Calculations on a β-Ga2O3/β-Ga0.75Al1.25O3 heterostructure, (−201) orientation, at the in-plane lattice constant of β-Al0.5Ga1.5O3 with a dielectric-dependent hybrid + spin-orbit coupling (remark: this method failed a lab check: barrier for holes) yield a VBO (β-Ga2O3 relative to β-Ga0.75Al1.25O3) of 0.303 eV.
With r2SCAN+rVV10 with HSE06 band edges, we obtain for Cmcm ZrSi2(021) on R-3 BiI3(01-12) (remark: this method failed a lab check: a barrier's change between two metals on one substrate) an n-SBH of 0.305 eV and a p-SBH of 1.70 eV.
Calculations on orthorhombic CaSnO3(100) covered by hexagonal Mg(0001) with r2SCAN+rVV10 yield a shortest interfacial contact distance of 1.93 angstrom and an interfacial dipole of 0.186 eV.
With r2SCAN+rVV10, we obtain for fcc Ni(110) covered by rutile-type RuO2(100) an interface separation energy of 2.70 J/m^2, a shortest interfacial contact distance of 1.85 angstrom and a ΔΦ (RuO2 relative to Ni) of 1.51 eV.
Calculations on cubic Sc2O3(110) covered by face-centered cubic Au(110) with r2SCAN+rVV10 yield a shortest interfacial contact distance of 2.23 angstrom and an interfacial dipole of 1.49 eV.
Calculations on zircon scandium vanadate with r2SCAN meta-GGA yield a D_calc of 3.78 g/cm3, an energy relative to competing phases of -55 meV per atom and a cohesive energy of 6.48 eV atom⁻¹. As measured, it has a density of 3600 kg/m³.
Calculations on Ti3Pt/ZrO2 with r2SCAN meta-GGA (remark: a learned potential made the glass) yield a separated-electrode WF of 3.60 eV and an unrelaxed work of adhesion of 3.93 J/m^2.
Calculations on orthorhombic MgTi2O5(001) grown on cubic AlSb(110) with r2SCAN+rVV10 with HSE06 band edges yield a VBO (MgTi2O5 relative to AlSb) of -3.87 eV and a CBO (MgTi2O5 relative to AlSb) of -0.971 eV.
Calculations on orthorhombic Sr2Ta2O7(010) grown on cubic AlAs(110) with r2SCAN+rVV10 with HSE06 band edges yield a VBO (Sr2Ta2O7 relative to AlAs) of -3.86 eV and a CBO (Sr2Ta2O7 relative to AlAs) of -1.48 eV.
Calculations on tetragonal CaHI(001) covered by CrSi2-type NbGe2(10-10) with r2SCAN+rVV10 (remark: this method failed a lab check: work of separation) yield an interface separation energy of 0.516 J/m^2.
With r2SCAN+rVV10 with HSE06 band edges, we obtain for Fm-3m NaH(100) on P63/mmc CaIn2P2(0001) a VBO (NaH relative to CaIn2P2) of -2.59 eV and a CBO (NaH relative to CaIn2P2) of 1.16 eV.
With r2SCAN+rVV10 with HSE06 band edges, we obtain for Pmmn CuTe(001) on Fm-3m KBr(100) (remark: this method failed a lab check: a barrier's change between two metals on one substrate) an n-SBH of 3.76 eV and a p-SBH of 1.75 eV.